{"formula": "bare NiSi(010), in the setting Pnma, whose b is the shortest axis", "case": "surface Ni atom (bonded to 4 Si, and to 2 C of the adsorbate; 0.2 Å above the adsorbate-free surface's top heavy atom) beside adsorbed MgCp2 (with a ligand detached from its metal), coverage 0.89 per nm²", "xc": "r2SCAN ΔSCF on r2SCAN+rVV10 geometries", "remark": "its lab check passed, but had no case like this; the thin slab distorts; the surface is metastable, as it has a lower form; partly dissociated, with a bond stretched by over 18%; at best metastable, as a reacted form is lower", "Ni 2p3/2 CLS relative to the substrate component [eV]": -0.69, "Ni 2p3/2 BE shift from the substrate line (initial-state part only) [eV]": -0.71, "final-state component of the Ni 2p3/2 CLS (referenced to the substrate line) [eV]": 0.02}